DFT results

Crystal	Case	Theory	Remark	net charge on Si from ground-state IAO population analysis [e]
SiO<sub>2</sub>-covered 4H-SiC(1-100)	Si atom (bonded to 3 C at 1.88 to 1.89 Å; 0.0 Å from the defect's centre; 0.3 Å into the 4H-SiC from the interface) at a Si dangling bond (backed by three C) (charge 0; spin moment 1 μB; 0.3 Å into the 4H-SiC from the interface) in a stack	hybrid DFT (HSE06)	one small model of the interface	0.78